Calculated properties

Q: What does rigid-ion Morse (force field) give for ZnSnO3 [R32] (+2% biaxial strain in the (0001) plane)?
A: The strain energy is 8.410 meV per atom and the direction-averaged in-plane stress σ_ip (positive for tension) is 5.861 GPa.

Q: What does LAK give for Sc₂InN₃ [Immm] (-3% uniaxial strain along [010])?
A: The calculated minimum direct band gap is 2.075 eV.

Task: estimate the WC result for ordered CdS₀.₅Se₀.₅ [R3m].
Answer: hole effective mass (harmonic mean over directions) 0.183 m_0

Task: estimate the PW91 result for V6PN2 [P312].
Answer: electronic density of states near the Fermi level (within about 0.2 eV) 0.722 states/eV per atom